Calculated properties

crystal & symmetry & method & result \\
\hline
Tl$_2$Ag$_2$CdF$_6$ & C2/m & DFT-r2SCAN & volume 18.0 Å³ per atom \\
Ba$_2$Pd$_6$CuSi & C2/m & DFT-r2SCAN & mean Bader basin volume (Ba) 25.5 Å³; mean Bader basin volume (Pd) 21.6 Å³; mean Bader basin volume (Cu) 16.3 Å³; mean Bader basin volume (Si) 12.8 Å³ \\
Ca$_2$Cu$_3$ZnSi$_4$ & P$\bar{4}$m2 & DFT-r2SCAN & wavelength (dip in reflectance) 710 nm; reflectance (dip in reflectance) 42 % \\
Zr$_2$Al$_4$C$_5$ & R$\bar{3}$m & DFT-r2SCAN & plasma frequency 2.32 eV; rms Fermi velocity 3.71 ×10⁵ m/s; resistivity times mean free path 40.2 ×10⁻¹⁶ Ω m²; lowest plasma frequency 1.06 eV; highest plasma frequency 2.74 eV; resistivity times mean free path along best axis 30.2 ×10⁻¹⁶ Ω m² \\
Sr4CoFeO8 & Cmmm & r²SCAN+U & bulk modulus 121 GPa \\
ZrTiFe$_4$ & P$\bar{3}$m1 & DFT-r2SCAN & resistivity times mean free path along worst axis 21.7 ×10⁻¹⁶ Ω m²; spin polarisation of current 22 % \\
FrTaN$_2$ & Fd$\bar{3}$m & DFT-r2SCAN & energy above hull 0.0 meV/atom; density 8.10 g/cm³; formation energy with spin-orbit coupling -1.082 eV/atom \\
CoRhTe$_4$ & P2/m & r²SCAN+rVV10 & nearest neighbours (Co–Te) 2.55 Å; nearest neighbours (Rh–Te) 2.64 Å \\
Ag7NbS6 & Pc & DFT-r2SCAN & electron mass (along b) 0.29 m_e; electron mass (at 11° from [10−1]) 0.31 m_e; electron mass (at 24° from the normal to the ab plane) 0.33 m_e \\
Rh4GeSb3 & Pm & DFT-r2SCAN & mean Bader charge (Rh) -0.47 e; mean Bader charge (Ge) 0.36 e; mean Bader charge (Sb) 0.50 e \\
Mn$_6$NiGaN$_2$ & Fm$\bar{3}$m & DFT-r2SCAN & states at the Fermi level per eV per atom of its element (Mn 3d) 0.33; states at the Fermi level per eV per atom of its element (Ni 3d) 0.23; states at the Fermi level per eV per atom of its element (Ga 4s) 0.070; states at the Fermi level per eV per atom of its element (Ga 4p) 0.074; states at the Fermi level per eV per atom of its element (N 2p) 0.10 \\
Cs$_2$Pa$_2$Se$_5$ & Cmce & r²SCAN+rVV10 & mean Bader basin volume (Cs) 37.5 Å³; mean Bader basin volume (Pa) 20.7 Å³; mean Bader basin volume (Se) 32.4 Å³ \\
Cs$_2$PbPuSe$_4$ & P2/m & r²SCAN+rVV10 & electron mass (along b) 3.4 m_e; electron mass (along [10−1]) 7.1 m_e \\
V$_3$Mn$_2$Ga$_2$ & R$\bar{3}$m & DFT-r2SCAN & quadrupole coupling size (Ga) 15.4 MHz; highest NQR line (Ga) 7.71 MHz \\
C36H36N2Si2 & P-1 & r²SCAN+rVV10 & formation energy -0.01 eV per atom \\
Rb$_4$NpPu$_3$O$_8$ & R$\bar{3}$m & DFT-r2SCAN & electron mass (in the ab plane) 10 m_e \\
InSnSe & P$\bar{3}$m1 & r²SCAN+rVV10 & reflectance (450 nm) 42 %; reflectance (550 nm) 38 %; reflectance (633 nm) 35 %; reflectance (650 nm) 34 % \\
La$_2$CePuN$_4$ & P2/m & DFT-r2SCAN & volume 16.9 Å³ per atom \\
Ni$_3$Pt$_{12}$Zn & P4/mmm & DFT-r2SCAN & volume 14.4 Å³ per atom \\
La$_2$CuPtO$_6$ & P2$_1$/m & DFT-r2SCAN & theoretical least direct gap 1.05 eV; theoretical band gap with spin-orbit coupling 0.95 eV \\
ZrPt$_9$Sb$_2$ & P4/mmm & DFT-r2SCAN & quadrupole coupling size (Sb) 22.3 MHz; highest NQR line (Sb) 6.68 MHz \\
AgBCl$_4$ & P$\bar{4}$2c & r²SCAN+rVV10 shifted to the HSE06 gap & refractive index at long wavelengths 1.71; electronic permittivity 2.92; refractive index at 589 nm 1.73; birefringence at long wavelengths 0.007; birefringence at 589 nm 0.009; Abbe number 44 \\
Mg2Au8Ge & Immm & DFT-r2SCAN & unscreened plasma energy of free electrons 6.24 eV; least unscreened plasma energy over polarisations 5.69 eV; plasmonic quality −ε1/ε2 at 633 nm 0.93; sunlight absorbed by an opaque piece 26 %; daylight through a 10 nm film 26 %; width of hyperbolic range 0.00 eV \\
YPdAl$_6$ & P4/mmm & DFT-r2SCAN & states at the Fermi level 0.19 per eV per atom \\